{"compound": "Si0.5Ge0.5(100) carrying OH on the Si and H on the Ge of each dimer, alternately on either side of the row", "system": "full inhibitor layer of aniline (bound by aniline → C6H6N* + H*, opening a bond of the surface), 1.22 nm² cell, 3.3 molecules per nm²", "method": "r²SCAN+rVV10", "remark": "this layer may not form", "highest occupied state of the slab referenced to the vacuum level [eV]": -4.40, "E_LUMO of the slab relative to E_vac [eV]": -2.79}
{"compound": "hydroxylated monoclinic HfO2(-111) surface with 2.3 terminal and 2.3 bridging OH groups per nm²", "system": "inhibitor layer of aniline (bound by aniline + OH* → C6H6N* + H2O), 1.31 nm² cell, 0.8 molecules per nm²", "method": "r²SCAN+rVV10", "highest occupied state of the slab referenced to the vacuum level [eV]": -5.44, "E_LUMO of the slab relative to E_vac [eV]": -1.98}